{"formula": "ferroelectric orthorhombic HfO2", "case": "titanium at the hafnium position (TiHf)", "xc": "DFT-HSE06", "net spin moment (charge +1) [μB]": 1, "net spin moment (charge 0) [μB]": 0, "net spin moment (charge -1) [μB]": 1, "net spin moment (charge -2) [μB]": 2}
{"formula": "monoclinic ZrO2", "sg": "P21/c", "case": "Sr on Zr's site next to a vacancy of O", "xc": "DFT-HSE06", "remark": "the host may rearrange around Sr_Zr–v_O(+2)", "net spin moment (charge +2) [μB]": 0}
{"formula": "Si-I", "case": "iron in an interstitial position next to substitutional germanium (Fe_{i}–Ge_{Si})", "xc": "DFT-HSE06", "net spin moment (charge +1) [μB]": 3, "net spin moment (charge 0) [μB]": 2}
{"formula": "alpha-Al2O3", "sg": "R-3c", "case": "Ca on Al's site next to Zr on Al's site", "xc": "DFT-HSE06", "net spin moment (charge +2) [μB]": 2, "net spin moment (charge +1) [μB]": 1, "net spin moment (charge 0) [μB]": 0, "net spin moment (charge -1) [μB]": 1, "net spin moment (charge -2) [μB]": 2}
{"formula": "rutile SnO2", "case": "zinc at the tin position next to nitrogen at the oxygen position (ZnSn–NO)", "xc": "DFT-HSE06", "net spin moment (charge +3) [μB]": 0, "net spin moment (charge +2) [μB]": 1, "net spin moment (charge 0) [μB]": 1, "net spin moment (charge -2) [μB]": 1}
{"formula": "wurtzite AlN", "sg": "P63mc", "case": "aluminum monovacancy next to scandium at the aluminum position (VAl–ScAl)", "xc": "DFT-HSE06", "remark": "Sc_Al–v_Al can rearrange into a lower defect", "net spin moment (charge -1) [μB]": 2, "net spin moment (charge -2) [μB]": 1, "net spin moment (charge -3) [μB]": 0}
{"formula": "HfSiO4", "sg": "I41/amd", "case": "F on O's site next to Ti on Hf's site", "xc": "DFT-HSE06", "net spin moment (charge +1) [μB]": 0, "net spin moment (charge 0) [μB]": 1, "net spin moment (charge -1) [μB]": 2, "net spin moment (charge -3) [μB]": 2}
{"formula": "wurtzite ZnO", "case": "nitrogen at the oxygen position next to chlorine at the oxygen position (NO–ClO)", "xc": "DFT-HSE06", "net spin moment (charge +1) [μB]": 1, "net spin moment (charge 0) [μB]": 0}
{"formula": "rhombohedral LaAlO3", "case": "lanthanum monovacancy next to nitrogen at the oxygen position (VLa–NO)", "xc": "DFT-HSE06", "net spin moment (charge +3) [μB]": 1, "net spin moment (charge +2) [μB]": 0, "net spin moment (charge +1) [μB]": 1, "net spin moment (charge -3) [μB]": 1, "net spin moment (charge -4) [μB]": 0}
{"formula": "4H-SiC", "case": "nitrogen in an interstitial position next to phosphorus at the silicon position (N_{i}–P_{Si})", "xc": "DFT-HSE06", "net spin moment (charge +2) [μB]": 0, "net spin moment (charge +1) [μB]": 1, "net spin moment (charge 0) [μB]": 0}
{"formula": "wurtzite GaN", "sg": "P63mc", "case": "Zr on Ga's site", "xc": "DFT-HSE06", "net spin moment (charge +1) [μB]": 0}
{"formula": "zincblende GaP", "case": "phosphorus monovacancy next to tellurium at the phosphorus position (VP–TeP)", "xc": "DFT-HSE06", "remark": "Te_P–v_P can rearrange into a lower defect", "net spin moment (charge +2) [μB]": 0, "net spin moment (charge 0) [μB]": 0}
{"formula": "ordered Hf0.5Zr0.5O2", "sg": "Pc", "case": "titanium at the hafnium position next to lanthanum at the hafnium position (TiHf–LaHf), an ordered alloy", "xc": "DFT-HSE06", "remark": "the host may rearrange around La_Hf–Ti_Hf(+1)", "net spin moment (charge +1) [μB]": 2}
{"formula": "cubic BAs", "sg": "F-43m", "case": "C on As's site next to a vacancy of As", "xc": "DFT-HSE06", "remark": "C_As–v_As(0) can rearrange into a lower defect", "net spin moment (charge 0) [μB]": 0}
{"formula": "monoclinic Ga2O3", "case": "lithium at the gallium position next to calcium at the gallium position (LiGa–CaGa)", "xc": "DFT-HSE06", "remark": "the host may rearrange around Ca_Ga–Li_Ga(+1)", "net spin moment (charge +1) [μB]": 2}
{"formula": "zinc-blende GaAs", "sg": "F-43m", "case": "S on As's site next to Zn on Ga's site", "xc": "DFT-HSE06", "net spin moment (charge 0) [μB]": 0}